Computed values

Compound, Symmetry, Case, Functional, Remark, Surface energy γ [J m-2]
Hf2ZrNbN4 (11-20) surface, "R-3m, #166", film thickness 6.3 Å, HSE06, doubtful: it includes the strain energy of another functional's geometry, 2.76
LaTi2Ga4 (101) surface, "I4/mmm, #139", film thickness 12.7 Å, HSE06, doubtful: it includes the strain energy of another functional's geometry, 1.34
BaCrS3 (10-10) surface, "P63/mmc, #194", film thickness 22.8 Å, PBEsol, -, 0.33
VPd (110) surface, "P4/mmm, #123", film thickness 5.6 Å, PBEsol, -, 2.51
Cs3Au2Br, P4/mmm, "(110) surface, 11.9 Å film", HSE06, -, 0.13
Mg2LaSnGe, I4mm, "(100) surface, 13.2 Å film", PET-MAD-S 1.6 (machine-learned potential), -, 1.14
TiCuSb (001) surface, "I4/mmm, #139", film thickness 13.4 Å, SG4, doubtful: it includes the strain energy of another functional's geometry, 1.01
TaPd3 (100) surface, "Pmmn, #59", film thickness 11.3 Å, r2SCAN, -, 1.91